MACE-MPA-0 (machine-learned potential) run on ordered NiSn1.25Ge0.75 (P-43m, no. 215) finished: G_Hill = 28.29 GPa, polycrystalline Young's modulus (Hill) = 76.48 GPa, largest normal-mode wavenumber at the simulation cell's Brillouin-zone center = 201.2 1/cm, excess enthalpy over a mechanical mixture of Fm-3m NiSn2 and Fm-3m NiGe2 = 24.33 meV atom⁻¹, Poisson's ratio (Hill) = 0.352, polycrystalline longitudinal sound velocity = 4.032 km s⁻¹
PET-MAD-S 1.6 (machine-learned potential) run on CaZnGe (F-43m) finished: G_Hill = 24.29 GPa, polycrystalline Young's modulus (Hill) = 63.80 GPa, elastic tensor component C11 = 102.4 GPa, elastic tensor component C12 = 34.25 GPa, elastic tensor component C44 = 19.31 GPa, Poisson's ratio (Hill) = 0.313
PET-OMat-S (machine-learned potential) run on Li3Ti3Ir3Sn2Si (Imm2, no. 44) finished: G_Hill = 71.40 GPa, polycrystalline Young's modulus (Hill) = 184.1 GPa, largest normal-mode wavenumber at the simulation cell's Brillouin-zone center = 457.9 1/cm, excess enthalpy over a mechanical mixture of F-43m LiTiIrSn and F-43m LiTiIrSi = 6.196 meV atom⁻¹, Poisson's ratio (Hill) = 0.289, polycrystalline longitudinal sound velocity = 5.087 km s⁻¹
DFT (PBEsol) run on CaSnTe2 (P4/mmm, no. 123) finished: G_Hill = 24.04 GPa, polycrystalline Young's modulus (Hill) = 60.97 GPa, largest normal-mode wavenumber at the simulation cell's Brillouin-zone center = 172.2 1/cm, Poisson's ratio (Hill) = 0.268, polycrystalline longitudinal sound velocity = 3.720 km s⁻¹, transverse elastic wave velocity in the polycrystal = 2.093 km s⁻¹
SevenNet-l3i5 (machine-learned potential) run on KAgTe (P63/mmc) finished: G_Hill = 11.74 GPa, polycrystalline Young's modulus (Hill) = 29.96 GPa, elastic tensor component C11 = 61.51 GPa, elastic tensor component C12 = 28.89 GPa, elastic tensor component C13 = 9.65 GPa, elastic tensor component C33 = 20.31 GPa
PET-OMat-S (machine-learned potential) run on ordered PbS0.8Te0.2 (R-3m, no. 166) finished: G_Hill = 25.18 GPa, polycrystalline Young's modulus (Hill) = 64.12 GPa, elastic tensor component C11 = 79.71 GPa, elastic tensor component C12 = 27.15 GPa, elastic tensor component C13 = 36.34 GPa, elastic tensor component C33 = 65.42 GPa
PET-MAD-S 1.6 (machine-learned potential) run on Ag3Al5 (P2/m, no. 10) finished: G_Hill = 32.09 GPa, polycrystalline Young's modulus (Hill) = 86.58 GPa, Poisson's ratio (Hill) = 0.349, polycrystalline longitudinal sound velocity = 4.873 km s⁻¹, transverse elastic wave velocity in the polycrystal = 2.347 km s⁻¹, Debye temperature derived from elastic moduli = 309.6 K
PET-OMat-S (machine-learned potential) run on ordered In0.4Ga0.6Sb (Imm2, no. 44) finished: G_Hill = 22.75 GPa, polycrystalline Young's modulus (Hill) = 57.34 GPa, Poisson's ratio (Hill) = 0.260, hardness (Vickers, empirical estimate) = 3.436 GPa, polycrystalline longitudinal sound velocity = 3.622 km s⁻¹, transverse elastic wave velocity in the polycrystal = 2.063 km s⁻¹
MACE-MPA-0 (machine-learned potential) run on PtAg2Cu4 (I4/mmm) finished: G_Hill = 40.40 GPa, polycrystalline Young's modulus (Hill) = 108.1 GPa, elastic tensor component C11 = 175.9 GPa, elastic tensor component C12 = 60.62 GPa, elastic tensor component C13 = 98.73 GPa, elastic tensor component C33 = 131.1 GPa
DFT (PBEsol) run on Cs2Pt3Se4 (Fmmm, no. 69) finished: G_Hill = 8.47 GPa, polycrystalline Young's modulus (Hill) = 22.40 GPa, Poisson's ratio (Hill) = 0.322, polycrystalline longitudinal sound velocity = 2.077 km s⁻¹, transverse elastic wave velocity in the polycrystal = 1.064 km s⁻¹
MACE-MPA-0 (machine-learned potential) run on Ba2MgAs2 (Cmc21) finished: G_Hill = 18.29 GPa, polycrystalline Young's modulus (Hill) = 46.31 GPa, Poisson's ratio (Hill) = 0.266, polycrystalline longitudinal sound velocity = 3.580 km s⁻¹, transverse elastic wave velocity in the polycrystal = 2.021 km s⁻¹, Debye temperature derived from elastic moduli = 208.0 K
SevenNet-0 (machine-learned potential) run on Ba2La2O2Se3 (C2/m, no. 12) finished: G_Hill = 16.51 GPa, polycrystalline Young's modulus (Hill) = 42.64 GPa, largest normal-mode wavenumber at the simulation cell's Brillouin-zone center = 510.6 1/cm, Poisson's ratio (Hill) = 0.292, polycrystalline longitudinal sound velocity = 3.254 km s⁻¹, transverse elastic wave velocity in the polycrystal = 1.765 km s⁻¹